Calculated properties

* gas-phase reaction SiMe3(SMe) → SiMe3 + SMe: ωB97M-V//PBE0-D3(BJ) (remark: not checked against measurements) bond dissociation enthalpy at 298 K 380.8 kJ/mol, Gibbs energy of reaction at 298 K and 1 bar 332 kJ/mol, Gibbs energy of reaction at 500 K and 1 bar 297 kJ/mol, Gibbs energy of reaction at 700 K and 1 bar 263 kJ/mol
* gas-phase reaction SeMe(CF3) → SeMe + CF3: ωB97M-V//PBE0-D3(BJ) bond dissociation enthalpy at 298 K 271.4 kJ/mol, Gibbs energy of reaction at 298 K and 1 bar 222 kJ/mol, Gibbs energy of reaction at 500 K and 1 bar 188 kJ/mol, Gibbs energy of reaction at 700 K and 1 bar 154 kJ/mol
* gas-phase reaction SiMe3(NEt2) → SiMe3 + NEt2: CCSD(T)//PBE0-D3(BJ) (remark: not checked against measurements) bond dissociation enthalpy at 298 K 396.8 kJ/mol
* the gas-phase reaction TaCl4(Me-amd) → TaCl3(Me-amd) + Cl, Me-amd: N,N'-dimethylacetamidinato: r2SCAN-D4//PBE0-D3(BJ) bond dissociation enthalpy at 298 K 392.3 kJ/mol